Simulation summary

Compound	Symmetry	System	Method	Magnetic moment per atom [μB per atom]	measured
Ni	Fm-3m	started as Fmmm	DFT (LDA)	0.65	saturation moment per atom = 0.6 μB (bulk value)
CoFe2Ni	P4/mmm, tetragonal	-	WC	1.97	-
Al3Co2Cu	C2/m, monoclinic	-	DFT-r2SCAN	0.36	-
Mn3O8Pb2Y	P4/mmm, tetragonal	-	DFT-r2SCAN	0.86	-